{"formula": "AuAg3Sn4", "sg": "P2/m", "xc": "RPBE", "density of electronic states g(E) within roughly 0.2 eV on either side of the Fermi level [states/eV per atom]": 0.400}